PdPt2F9(11-2) slab [C2, #5], outermost layer PtF, subsurface F, from the bulk band edges by r²SCAN -> EA 7.26 eV